{"formula": "α-alane (aluminium hydride)", "case": "Hᵢ", "xc": "a hydrogen-like model (on r²SCAN's band mass)", "donor level below the CBM (HSE06) [eV]": 0.04, "HSE06-calculated depth ΔE of the deepest defect level from the closer of E_c and E_v [eV]": 0.04}